DFT results

r2SCAN+U run on Co1 F4 in R-3 finished: enthalpy of formation = -1.68 eV per atom